- sudovikovite (PtSe₂), Ag substitutional on Pt, 1/9 substitution: r2SCAN+D3(BJ) lattice constant a 3.757 Å, lattice constant c 5.073 Å, mean distance from the doped site to its 6 nearest neighbours 2.649 Å, change in volume per atom -1.695 %
- hexagonal Ca1 Cu2 Zn9 [P6/mmm], Al substitutional on Zn (8-fold site), 1/27 substitution: DFT (PBEsol) substitution energy -0.21 eV
- monoclinic Ge2 S5 Se5 Sn3 [Cm], freestanding sheet, layer count 2: PBEsol+D3(BJ) (remark: doubtful) ionization potential 5.56 eV
- triclinic Ag1 Cu3 In1 [P1̄], neutral Cu antisite on the In site, 30-site supercell, all Δμ = 0 relative to the elemental phases: HSE06 hybrid DFT (remark: doubtful: it includes the strain energy of another functional's geometry) formation energy 0.15 eV
- orthorhombic Mg1 O3 V1 [Cmcm], Cd substitutional on vanadium, 1/8 substitution: DD-RSH-CAM theoretical widest gap near the Fermi level 5.475 eV, theoretical gap between filled and empty levels 5.475 eV, net spin moment of the cell 5 μB, largest spin moment on one atom 0.835 μB
- hexagonal Au2 Mg1 Sc1 Si2 [P6̄m2], (112̄0) slab, 8.4 Å thick film: HSEsol+SOC work function 4.40 eV
- hexagonal Ge1 Mn3 Sc2 [P6₃/mmc]: DFT (PBEsol) elastic constant C33 306.6 GPa, elastic constant C44 77.77 GPa, Poisson's ratio (Hill average) 0.303, longitudinal speed of sound in a polycrystal 6.389 km/s, transverse speed of sound in a polycrystal 3.397 km/s, elastic Debye temperature 469.0 K
- monoclinic Ge2 Lu2 O7 [C2/m]: SevenNet-0 (machine-learned potential) shear modulus (Hill average) 52.29 GPa, Young's modulus (Hill average) 139.2 GPa, highest zone-centre vibration of the computed cell 935.2 cm⁻¹, Poisson's ratio (Hill average) 0.331, longitudinal speed of sound in a polycrystal 5.586 km/s, transverse speed of sound in a polycrystal 2.805 km/s
- monoclinic Al4 In1 P5 [Cm]: r2SCAN+SOC theoretical widest gap near the Fermi level 1.848 eV, theoretical gap between filled and empty levels 1.848 eV
- rhombohedral In2 Pd3 S2 [R3̄m], neutral S monovacancy, supercell of 28 atoms: DFT-LDA density of states within about 0.4 eV of the Fermi level 0.476 states/eV per atom
- orthorhombic C4 Cr1 Mo2 W1 [Pmm2]: DFT (PBEsol) density of states within about 0.4 eV of the Fermi level 0.253 states/eV per atom
- cubic Si1 Ti3 [Pm3̄n], Hf substitutional on Ti, 1/24 substitution: MS-PBEl density of states within about 0.4 eV of the Fermi level 1.329 states/eV per atom
- orthorhombic Al2 Ru1 [Fddd], Ag substitutional on Ru, 1/8 substitution: r2SCAN meta-GGA lattice constant a 4.732 Å, lattice constant b 8.036 Å, lattice constant c 8.863 Å, mean distance from the doped site to its 10 nearest neighbours 2.710 Å, change in volume per atom 2.191 %
- EuFe4Al8 [I4/mmm], neutral O interstitial, 26-atom cell: HISS density of states within about 0.4 eV of the Fermi level 0.239 states/eV per atom, spin polarisation near the Fermi level -14.82 %, net spin moment of the cell 33.74 μB, largest spin moment on one atom 6.845 μB
- trigonal Cd1 Hg1 Mg2 Te4 [P3m1]: HISS theoretical band gap 1.62 eV
- tetragonal Co1 Fe1 Ta4 [I422], (100) slab, 6.0 Å thick film: HSE06 hybrid DFT theoretical band gap 0.00 eV